crystal & case & functional & remark & equilibrium charge state for any Fermi level position in the Si gap [e] \\
\hline
B on Si's site near the interface of SiO2 on Si(001) & Si side of interface 1, d = 3.7 Å & hybrid DFT (HSE06) & one site in one model; shallow levels aren't counted & -1 \\